First-principles data

When a neutral Sb vacancy in Cs3Rb2CuSb2 in R-3m (32-atom cell) is calculated with r2SCAN, the M_tot per cell is 1 μB and the maximum local spin moment is 0.063 μB. When a neutral missing nitrogen atom (v_N) (site 4 of 4) in trigonal Al3GaN4 in No. 156 (32-atom supercell) is calculated with LDA (remark: doubtful), the M_tot per cell is 0.188 μB and the maximum local spin moment is 0.014 μB. We ran r²SCAN+D4 on a neutral missing cadmium atom (v_Cd) (site 3 of 5) in monoclinic Cd5STe4 in No. 8 (30-atom supercell) (remark: doubtful) and found that its M_tot per cell is 0.500 μB and its maximum local spin moment is 0.080 μB. We ran optB88-vdW on a neutral F vacancy (3-fold site) in BaLaF5 in C2/c (28-atom cell) and found that its M_tot per cell is 1 μB and its maximum local spin moment is 0.268 μB. When an iron-on-silicon substitution (Fe_Si) in monoclinic SiWO5 in No. 15 (1 out of 4) is calculated with r2SCAN, the M_tot per cell is 4 μB and the maximum local spin moment is 3.017 μB. When a magnesium-on-bismuth substitution (Mg_Bi) in trigonal SrBi2O6 in No. 162 (1 out of 6) is calculated with SCAN+rVV10, the M_tot per cell is 3 μB and the maximum local spin moment is 0.422 μB. When a manganese-on-cobalt substitution (Mn_Co) in tetragonal Fe2Co in No. 139 (1 out of 9) is calculated with r²SCAN+rVV10 (remark: doubtful), the M_tot per cell is 66.53 μB. We ran r²SCAN+D3(BJ) on a neutral missing fluorine atom (Va_F) in trigonal NaSrVF6 in No. 149 (27-atom supercell) and found that its M_tot per cell is 7 μB and its maximum local spin moment is 2.069 μB. We ran r²SCAN+D3(BJ)-ATM on a neutral missing bismuth atom (v_Bi) in monoclinic K2AcBiSe4 in No. 10 (32-atom supercell) and found that its M_tot per cell is 2.998 μB and its maximum local spin moment is 0.301 μB. We ran PBEsol on Al substituting for Zn in Zn2TiO4 in Fd-3m (1 in 8) and found that its M_tot per cell is 1 μB and its maximum local spin moment is 0.209 μB. We ran LDA on a rhodium-on-germanium substitution (Rh_Ge) in thortveitite-type indium digermanate in No. 12 (1 out of 8) and found that its M_tot per cell is 1 μB and its maximum local spin moment is 0.552 μB. When an iron-on-vanadium substitution (Fe_V) in trigonal Hf2TiV2S10 in No. 164 (1 out of 6) is calculated with HSE06, the M_tot per cell is 9 μB and the maximum local spin moment is 3.714 μB. When a rhenium-on-aluminum substitution (Re_Al) (4-fold site) in theta-aluminium oxide in No. 12 (x_Re = 6.25%) is calculated with r²SCAN+rVV10, the M_tot per cell is 2 μB and the maximum local spin moment is 1.075 μB. When Sb substituting for S (site 1 of 3) in Zn8S3Se4Te in Pm (1 in 6) is calculated with r2SCAN (remark: doubtful: the moment doesn't fit the electron count, so bands are partly filled on this k-mesh), the M_tot per cell is 0.556 μB and the maximum local spin moment is 0.126 μB. When a neutral missing tellurium atom (v_Te) (site 1 of 6) in triclinic scandium sesquitelluride (Sc2Te3) in No. 2 (40-atom supercell) is calculated with r2SCAN (remark: doubtful: the moment doesn't fit the electron count, so bands are partly filled on this k-mesh), the M_tot per cell is 1.815 μB and the maximum local spin moment is 0.204 μB. When a tantalum-on-bismuth substitution (Ta_Bi) (site 1 of 3) in nevskite (bismuth monoselenide) (1 out of 18) is calculated with r²SCAN+rVV10 (remark: doubtful: the moment doesn't fit the electron count, so bands are partly filled on this k-mesh), the M_tot per cell is 1.803 μB and the maximum local spin moment is 0.907 μB. We ran TASK on a cesium-on-barium substitution (Cs_Ba) in monoclinic Ba2LaTaO6 in No. 12 (1 out of 8) and found that its M_tot per cell is 0.999 μB and its maximum local spin moment is 0.063 μB. We ran r2SCAN on a phosphorus-on-oxygen substitution (P_O) (next to 1 Ge) in monoclinic CaTiGeO5 in No. 15 (1 out of 20) and found that its M_tot per cell is 1 μB and its maximum local spin moment is 0.381 μB. We ran r²SCAN+rVV10 on Cl substituting for O (site 1 of 5) in ScAlTiO5 in Cmc21 (1 in 30) and found that its M_tot per cell is 1 μB and its maximum local spin moment is 0.743 μB. When Se substituting for S (3-fold site) in Mo4GaS8 in F-43m (12.5% Se) is calculated with LDA, the M_tot per cell is 0.000 μB and the maximum local spin moment is 0.000 μB. When Ni substituting for Au in Cs5AuAs2 in R-3m (1 in 4) is calculated with PBEsol+SOC, the M_tot per cell is 0.996 μB, the maximum local spin moment is 0.602 μB and the max. abs. orbital moment on a single atom is 0.207 μB. We ran r2SCAN on a lead-on-copper substitution (Pb_Cu) in orthorhombic K2CuNbS4 in No. 70 (1 out of 4) and found that its M_tot per cell is 1 μB and its maximum local spin moment is 0.201 μB. When a phosphorus-on-selenium substitution (P_Se) (site 1 of 5) in trigonal W3MoS3Se5 in No. 156 (1 out of 15) is calculated with rev-vdW-DF2 (remark: doubtful), the M_tot per cell is 0.185 μB and the maximum local spin moment is 0.031 μB. When a tellurium-on-iodine substitution (Te_I) (5-fold site) in orthorhombic Li2MgI4 in No. 65 (1 out of 16) is calculated with PBEsol, the M_tot per cell is 1 μB and the maximum local spin moment is 0.415 μB. We ran LDA on a lithium-on-tantalum substitution (Li_Ta) in cubic potassium tantalum oxide (KTaO3) in No. 221 (1 out of 8) and found that its M_tot per cell is 4 μB and its maximum local spin moment is 0.405 μB. When As substituting for Se in CdAl4P4Se in R3m (1 in 4) is calculated with r²SCAN+rVV10 (remark: doubtful: the moment doesn't fit the electron count, so bands are partly filled on this k-mesh), the M_tot per cell is 0.778 μB and the maximum local spin moment is 0.251 μB. We ran SCAN+rVV10 on a neutral Nb-on-Ba antisite (site 1 of 2) in Ba2BiNbO6 in R3 (30-atom cell) (remark: doubtful) and found that its M_tot per cell is 1 μB and its maximum local spin moment is 0.355 μB. We ran LDA on a neutral missing germanium atom (v_Ge) in rhombohedral calcium metagermanate (CaGeO3) in No. 148 (40-atom supercell) and found that its M_tot per cell is 1.997 μB and its maximum local spin moment is 0.471 μB. We ran r²SCAN+rVV10 on an indium-on-magnesium substitution (In_Mg) (site 1 of 2) in rhombohedral Mg2PbMnO6 in No. 146 (1 out of 8) (remark: doubtful: the moment doesn't fit the electron count, so bands are partly filled on this k-mesh) and found that its M_tot per cell is 12.33 μB and its maximum local spin moment is 2.755 μB. When a phosphorus-on-tellurium substitution (P_Te) (site 1 of 2) in monoclinic Cd5Se3Te2 in No. 8 (1 out of 6) is calculated with TASK (remark: doubtful), the M_tot per cell is 0.472 μB and the maximum local spin moment is 0.047 μB. When an iron-on-platinum substitution (Fe_Pt) in tetragonal Ba3PtO4 in No. 139 (1 out of 4) is calculated with PBEsol, the M_tot per cell is 2.001 μB and the maximum local spin moment is 1.970 μB. We ran mBEEF on a tellurium-on-bismuth substitution (Te_Bi) in orthorhombic RbKAuBi in No. 40 (1 out of 8) (remark: doubtful) and found that its M_tot per cell is 0.499 μB and its maximum local spin moment is 0.042 μB.